DFT results

compound; symmetry; system; method; remark; result
SiH2Cl2 adsorbed on (2×2)-reconstructed GaAs(100) ending in As-S pairs; -; coverage 0.78 per nm², intact; HSE06-D3//r2SCAN+rVV10; not checked against measurements; binding energy to the surface (negative if bound) -0.69 eV
amorphous 1:3:6 indium-gallium-zinc oxide; -; "Zn atom (bonded to 4 O; 2.35 Å from the defect) at interstitial H (charge -1; as a hydroxyl; nearest metals Zn at 2.3 Å, Zn at 2.5 Å, Ga at 2.6 Å, Ga at 2.6 Å and Zn at 2.7 Å)"; r2SCAN; "such values missed their lab check; a learned potential made the glass; it may ionize in a larger cell; metals trap two of the electrons, and in HSE06 such forms are almost never as stable as charge +1"; "QCC C_Q for Zn-67 26.7 MHz; η_Q 0.27"
single Si adatom on one-layer MoSe2; -; -; PBEsol; "not checked against measurements; functionals disagree on its spin"; E_ads (vs. isolated atom, negative = bound) -1.582 eV
α-cristobalite SiO2(101) slab bearing 4.9 single silanols (≡Si-OH) per square nanometer of surface; -; "band of the bend of CH bonded to two C and Hf (mixed with the C-C stretch of CH bonded to two C and Hf; the 4th highest in wavenumber of 6 such; 2 modes per cell) at the reacting site before the step O-Hf(C5H5)(NMe2)(OH)* + H2O → O-Hf(C5H5)(OH)2* + HNMe2 (earlier: HfCp(NMe2)3 binds at O-H and loses NMe2 as HNMe2, then H2O replaces the grafted group's NMe2 with OH, releasing HNMe2), 1.6 nm² cell"; rev-vdW-DF2; not checked against measurements; IR intensity per cell with the field normal to the surface 51 km/mol
amorphous 1:1:2 indium-gallium-zinc oxide; -; "Zn atom (bonded to 4 O; 2.86 Å from the defect) at an O vacancy holding two H (charge +2; as one H on metal and a hydroxyl; the missing O was bonded to 1 Ga and 2 Zn; nearest metals Ga at 1.9 Å, Zn at 2.0 Å, Zn at 2.5 Å, Ga at 3.3 Å and Zn at 3.4 Å)"; LAK on r2SCAN geometries; "such values missed their lab check; a learned potential made the glass"; QCC C_Q for Zn-67 -21.0 MHz
aqueous cleavage of the Ge-Ge bond of GeH3-GeH3 (a cluster model of germanium) by acid hydrolysis with H3O⁺; -; 3 further explicit waters, etchant at 1 mol/L, direct path with no adduct; ωB97M-V/SMD//B3LYP-D4; "this method missed its lab check; the change with temperature is unreliable; ωB97M-V's barriers for Ge and SiGe are far above those from measured etch rates"; "activation free energy at 80 °C (largest rise from the reactants or any earlier minimum) 201.8 kJ/mol; log10 of the Eyring rate constant per bond (s⁻¹) at 80 °C and 1 M etchant -17.0; activation free energy at 160 °C (largest rise from the reactants or any earlier minimum) 214.7 kJ/mol; log10 of the Eyring rate constant per bond (s⁻¹) at 160 °C and 1 M etchant -12.9"
single Co adatom at a triangular-microfacet step edge (B step) on the (111) face of Ir; -; -; transition-state theory on r2SCAN+rVV10; this method missed its lab check on barriers; "Γ_edge per path for hops along the step foot at 25 °C 620 s⁻¹; Γ_edge per path for hops along the step foot at 100 °C 53000 s⁻¹; Γ_edge per path for hops along the step foot at 250 °C 8.3e+06 s⁻¹; Γ_edge per path for hops along the step foot at 400 °C 1.4e+08 s⁻¹"
(001)-oriented polar orthorhombic HfO2 (space group Pca2_1) between short-circuited titanium-terminated TiN(111) electrodes; -; 8 cation planes thick, rock-salt TiN strained to fit the film, abrupt single-domain model, polarization counted from cubic fluorite, with 1 O added for each outermost cation at its top interface, polarized away from the top interface; PBEsol on r2SCAN+rVV10 geometries; not checked against measurements; change in electron barrier height at the top interface relative to the stoichiometric interface 0.38 eV
MoC; P-6m2; vacancy-assisted gold migration, on C's site, paired with a vacancy of C; PBEsol on r2SCAN geometries; "the same calculation in r2SCAN missed its lab check; an upper bound"; Q at fixed vacancy concentration 2.18 eV
additional rhodium atom in the amorphous Nb2O5 matrix; -; mean over cells' lowest sites; PBEsol on r2SCAN geometries; "not checked against measurements; a learned potential made the glass"; "ε(1+/3+) − E_v 1.83 eV; ε(1-/1+) − E_v 2.44 eV"
O* + NH2* → OH* + NH* on Al-terminated NiAl(100); -; -; optB88-vdW//rev-vdW-DF2; not checked against measurements; reaction energy with each species adsorbed separately 0.77 eV
aqueous cleavage of the Si-Si bond of SiH(OSiH3)(SiH3)-SiH3 (a cluster model of silicon's native oxide) by water (helped by H3PO4); -; 3 further explicit waters, etchant at 1 mol/L, associative path; PBE0-D3(BJ)/SMD//B3LYP-D4; this method missed its lab check; "Gibbs free energy of association of the separated reactants into the reactant complex at 25 °C 21.7 kJ/mol; activation free energy ΔG‡ from the isolated reactants to TS1 at 25 °C (H transfer with formation of the Si-O bond) 108.2 kJ/mol; ΔG for forming the first intermediate, an adduct, from the separate reactants at 25 °C 93.6 kJ/mol; Gibbs energy change from the separated reactants to transition state 2 (Si–Si bond scission) at 25 °C 122.2 kJ/mol; free energy of intermediate 2, with the bond cleaved and a new group on the centre, relative to the isolated reactants at 25 °C 86.4 kJ/mol; Gibbs free energy change from the separated reactants to the product complex at 25 °C -58.3 kJ/mol"